{"compound": "GaSiY2", "space_group": "P2_1/m", "method": "DFT-r2SCAN", "compression modulus [GPa]": 82}
{"compound": "F4SrV", "space_group": "C2/c", "method": "r2SCAN+U", "compression modulus [GPa]": 70}
{"compound": "AsS3Te3Y8", "space_group": "R-3m", "method": "r2SCAN+rVV10", "compression modulus [GPa]": 73}
{"compound": "H3HoO3", "space_group": "P6_3/m", "method": "DFT-r2SCAN", "compression modulus [GPa]": 88}
{"compound": "Y4CuSe2S", "space_group": "P2/m", "method": "DFT-r2SCAN", "compression modulus [GPa]": 77}
{"compound": "La2AgGa3", "space_group": "P3m1", "method": "DFT-r2SCAN", "compression modulus [GPa]": 66}
{"compound": "AsAuOS", "space_group": "P2_1", "method": "DFT-r2SCAN", "compression modulus [GPa]": 14}
{"compound": "CrMg3Rh4", "space_group": "P4/mmm", "method": "DFT-r2SCAN", "compression modulus [GPa]": 141}
{"compound": "Sr3SbAs", "space_group": "P21/c", "method": "r2SCAN+rVV10", "compression modulus [GPa]": 34}
{"compound": "Ba3Gd4O9", "space_group": "R3", "method": "DFT-r2SCAN", "compression modulus [GPa]": 105}
{"compound": "Hf2Nb2Zn", "space_group": "I4/mmm", "method": "DFT-r2SCAN", "compression modulus [GPa]": 131}
{"compound": "Ca3GaO", "space_group": "Pm-3m", "method": "DFT-r2SCAN", "compression modulus [GPa]": 56}